PET-OMat-S (machine-learned potential) run on BaSrSbVO₆ (space group F4̄3m, No. 216) (remark: doubtful: the cell and its end members may not have kept one structure) finished: formation energy referenced to the Fm3̄m phases of Ba₂SbVO₆ and Sr₂SbVO₆ = 5.824 meV atom⁻¹